Formula; System; Theory; Remark; Surface energy σ (mean of both faces) [J m⁻²]; E − E(bulk monoclinic P21/c) [meV per cation]; E(parent bulk) − E(monoclinic P21/c bulk) [meV per cation]
t-ZrO₂ (101) slab in vacuum (P42/nmc, 3 cation layers); indexed on a 3.6 × 3.6 × 5.2 Å cell, bare; one-shot HSE06 on r²SCAN+rVV10 orbitals and geometries; not checked against measurements; 1.15; 640.3; 96.6